Calculated properties

SCAN gives cubic selenium disulphide (SeS2) [#205] (remark: doubtful: it includes the strain energy of another functional's geometry) an energy relative to the R-3m structure of 248.5 meV/atom.
LAK predicts that hcp hafnium metal (remark: doubtful: it includes the strain energy of another functional's geometry) has an energy relative to the R-3m structure of -37.35 meV/atom.
LDA predicts that tetragonal SnSb3 [#139] (remark: doubtful: it includes the strain energy of another functional's geometry) has an energy relative to the R-3m structure of 2.44 meV/atom.
PET-MAD-S 1.6 (machine-learned potential) predicts that hexagonal MgGe2 [#191] has an energy relative to the R-3m structure of 265.0 meV/atom.
RPA@r²SCAN predicts that trigonal PbMoF6 [#149] has an energy relative to the R-3m structure of 30.65 meV/atom.
LAK gives CuAu-ordered InGaSb2 [P-4m2] an energy relative to the R-3m structure of -371.3 meV/atom.
RPA@r²SCAN predicts that monoclinic Hf4Mo [#12] has an energy relative to the R-3m structure of -2.60 meV/atom.
PET-OMat-S (machine-learned potential) gives cubic palladium monoselenide (PdSe) [#225] (remark: doubtful: it includes the strain energy of another functional's geometry) an energy relative to the R-3m structure of 2.55 meV/atom.
r²SCAN+D3(BJ) predicts that MgIn2Se4 [P-42m] has an energy relative to the R-3m structure of 8.68 meV/atom.
r²SCAN+SOC gives monoclinic CsVCl6 [#12] an energy relative to the R-3m structure of 0.82 meV/atom.
WC predicts that hexagonal TaCo3 [#194] (remark: doubtful: it includes the strain energy of another functional's geometry) has an energy relative to the R-3m structure of 6.19 meV/atom.
PBEsol+SOC predicts that orthorhombic Fe3Ni [#65] (remark: doubtful: it includes the strain energy of another functional's geometry) has an energy relative to the R-3m structure of -4.60 meV/atom.